* BaAc2ZnO5 (I4/mcm): DFT-r2SCAN elastic constant (C11) 176 GPa, elastic constant (C12) 78.4 GPa, elastic constant (C13) 71.9 GPa, elastic constant (C33) 178 GPa, elastic constant (C44) 54.2 GPa, elastic constant (C66) 57.1 GPa
* Au2F8Pt (P-1, No. 2): r2SCAN+rVV10 elastic constant (C24) 1.4 GPa, elastic constant (C25) 0.9 GPa, elastic constant (C26) 7.1 GPa, elastic constant (C34) 4.7 GPa, elastic constant (C35) 7.2 GPa, elastic constant (C36) 7.1 GPa
* AgCuHgGeTe4 (I-4): r2SCAN+rVV10 elastic constant (C16) -0.5 GPa
* Nb2NiS2Se4 (C2/m, No. 12): r2SCAN+rVV10 elastic constant (C46) -5.3 GPa